DFT results

Crystal, System, Functional, Remark, "Mean adsorption energy per H atom relative to gaseous ½ H₂, negative if exothermic [eV]"
layer of atomic H on the ferromagnetic Ni(111) surface, H areal density 14.7 atoms nm⁻², rev-vdW-DF2, this method missed its lab check on pure metals, -0.54